Computed values

At the r²SCAN level, Sn substituting for Pt in Pt2Si (I4/mmm) (1 in 16) shows a density of states within about 0.4 eV of the Fermi energy of 0.353 states/eV per atom.
At the HSE06 level, a substitutional Fe impurity at the Ge site in Hf2Ge (I4/mcm) (1 in 8) shows a density of states within about 0.4 eV of the Fermi energy of 0.566 states/eV per atom.